TiN(001)/monoclinic ZrO2(010)/TiN(001) capacitor, Zr atom (bonded to 4 O at 2.02 to 2.17 Å and 1 N at 2.22 Å; 2.0 Å from the defect's centre; 2.3 Å into the monoclinic ZrO2(010) from the electrode's outer plane) at an O vacancy (2.0 Å into the monoclinic ZrO2(010) from the electrode's outer plane) in a stack
functional: r²SCAN ΔSCF
remark: atoms' shifts narrowly missed their lab check; one small model of the interface; the stack has a lower, rebuilt form; the stack's own moments are left out; a final state screened by an electron from the metal, up to 1 eV under the poorly screened one; the oxide's binding energies are probably too high
ΔBE (Zr 3d, Fermi-referenced solid minus vacuum-referenced ZrF4 gas): -9.97 eV